Calculated properties

NbTiZrHf (P4mm, no. 99) by r2SCAN (remark: metallic, and in good metals electrons carry most of the heat) → B/G 2.95, longitudinal sound velocity 4.40 km/s, transverse speed of sound 2.13 km/s, average speed of sound 2.39 km/s, Debye temperature θ_D 261 K, minimum lattice thermal conductivity 0.65 W/(m·K)
Pd3IrLa2Ge4 (P4mm, no. 99) by r2SCAN (remark: metallic, and in good metals electrons carry most of the heat) → B/G 3.42, longitudinal sound velocity 4.36 km/s, transverse speed of sound 2.00 km/s, average speed of sound 2.25 km/s, Debye temperature θ_D 250 K, minimum lattice thermal conductivity 0.65 W/(m·K)
RhMo2Ta6 (C2/m, no. 12) by r2SCAN (remark: metallic, and in good metals electrons carry most of the heat) → B/G 2.15, longitudinal sound velocity 5.02 km/s, transverse speed of sound 2.69 km/s, average speed of sound 3.01 km/s, Debye temperature θ_D 349 K, minimum lattice thermal conductivity 0.88 W/(m·K)
Y3Ni2B2N3 (I4/mmm) by r2SCAN (remark: metallic, and in good metals electrons carry most of the heat) → B/G 1.61, longitudinal sound velocity 7.47 km/s, transverse speed of sound 4.35 km/s, average speed of sound 4.83 km/s, Debye temperature θ_D 628 K, minimum lattice thermal conductivity 1.7 W/(m·K)